First-principles data

Within optB88-vdW//r2SCAN+rVV10, the reaction [C5H4N]* + MoF6 → F* + [C5H4N]MoF5* at a full inhibitor layer of pyridine (bound by pyridine → C5H4N* + ½ H2; 4.5 per nm²) on clean TiN(100) (simulation cell cross-section 1.78 nm²) (remark: not checked against measurements; from a constrained structure, not a true saddle; the top may be a constrained point on the way into the layer) is found to have an apparent barrier (transition state vs. separated reactants) of 0.37 eV.
The reaction HfCl4 → HfCl3* + Cl* at a full inhibitor layer of iodoethane (bound by EtI → C2H5* + I*; 2.7 per nm²), less one molecule per cell, on clean Cu(111) surface (simulation cell cross-section 1.48 nm²) was studied in rev-vdW-DF2//r2SCAN+rVV10 (remark: not checked against measurements), where its apparent barrier (transition state vs. separated reactants) equals -0.71 eV, its transition-state energy relative to the adsorbed state equals 0.24 eV, its transition-state energy difference between the inhibited and uninhibited surfaces (inhibited − uninhibited, each at its best site) equals -0.07 eV and its ΔE_rxn (separated reactants → adsorbed products) equals -0.78 eV.